[SevenNet-0+D3(BJ) (machine-learned potential)] Rb2MgCl2Br2 (I4/mmm), (100) surface, 12.5 Å film: E_surf = 0.30 J m⁻²
[PBEsol+DMFT] Hf3ZrMn2 (No. 123): largest persistent d-electron local moment in the paramagnet = 0.511 μ_B, largest instantaneous d-shell magnetic moment = 1.887 μ_B
[PBEsol] Sc3RhGaAl2SnGe (Pm): density of states N(E) averaged over approximately EF ± 0.4 eV = 0.367 states/eV per atom, G_Hill = 68.06 GPa, VRH Young's modulus = 167.5 GPa, maximum phonon frequency at Γ (simulation cell) = 357.2 cm⁻¹, ΔH_mix relative to Sc3RhGaAl2Ge2 (Amm2) and Sc3RhGaAl2Sn2 (Amm2) = 7.826 meV/atom, Poisson's ratio (Voigt–Reuss–Hill average) = 0.230
[HISS+SOC] BaSnNb2O8 (No. 12), (110) facet, 10.0 Å thin film: ionization potential = 8.33 eV
[LDA] Hf2NiGe2 (No. 12), (010) facet, 7.8 Å thin film: density of states N(E) averaged over approximately EF ± 0.2 eV = 0.783 states/eV per atom
[r²SCAN+rVV10] CrCl2I (No. 63) (remark: not the ground state): magnetic moment per atom = 0.75 μB/atom
[PBEsol] LaY2AlO6 (Pmn21): theoretical largest gap near EF = 3.660 eV, theoretical energy gap between occupied and unoccupied states = 3.660 eV
[MACE-MPA-0 (machine-learned potential)] Sc3RuGa2Al3 (No. 189): min. optical phonon freq. at Γ (imag. as negative) = 110.9 cm⁻¹
[MS-B86bl] CdGaAsS (No. 160), (11-20) facet, 12.1 Å thin film: electron affinity = 3.81 eV
[SCAN+rVV10] RuIr4 (No. 87), (110) facet, 12.8 Å thin film (remark: doubtful: it includes the strain energy of another functional's geometry): E_surf = 3.93 J m⁻²
[r2SCAN] Ca4RhPd3 (No. 123), neutral Pd monovacancy (site 3 of 3), 32 atoms per supercell: density of states N(E) averaged over approximately EF ± 0.4 eV = 0.383 states/eV per atom
[HSE12s] KCaBiI6 (No. 149), (11-20) facet, 11.8 Å thin film: electron affinity = 4.17 eV